First-principles data

- Zn3Ti3C [Fd-3m, cubic], (110) facet: r2SCAN surface energy γ 2.16 J m⁻²